Computed values

Ga2CdZr in #123; HSE06; ΔHf: -0.43 eV/atom
AuNi in #129; PBEsol; N(E) within ~0.2 eV of EF: 1.067 states/eV per atom; average Fermi velocity: 2.356 10⁵ m/s; spin polarization P close to the Fermi level: -63.67 %; largest local spin magnetic moment μ_spin: 0.527 μ_B
ZrSe2Br2 in #12; MACE-MPA-0+D3(BJ) (machine-learned potential); lowest zone-centre optic mode frequency (negative when imaginary): 56.50 cm⁻¹
Ca3AtI5 in #146; rVV10; bulk modulus B: 16 GPa
Zn2PdBa in #166, under biaxial strain of +3.6% in the (0001) plane; r2SCAN; atomic volume: 25.3 Å^3/atom
CdSiS3 in #148; rVV10; atomic volume: 19.7 Å^3/atom
CaSr2BaO4 in #65, under biaxial strain of -2.4% in the (001) plane; LDA; atomic volume: 16.0 Å^3/atom
SnCu2Te3 in #8; MS2; N(E) within ~0.4 eV of EF: 0.184 states/eV per atom
HfRb2Br4I2 in #12, +1.2% uniaxial deformation along [010]; HISS; theoretical energy gap: 4.30 eV
CdMgSi2S6 in #146; MACE-MPA-0 (machine-learned potential); atomic volume: 18.7 Å^3/atom
PSN (Pb2ScNbO6) in #148; HSE06+BSE; index of refraction n at a wavelength of 589 nm accounting for electron-hole attraction: 2.673
Al2InPAs2 in #44, P = 1 GPa; HSE06; theoretical minimum direct band gap: 2.448 eV